Calculated properties

Within r²SCAN, HgCd4SSe4 (R3m, #160) (+1.6% (0001) biaxial strain, out-of-plane dimension fixed) is found to have a calculated electronic band gap of 0.46 eV.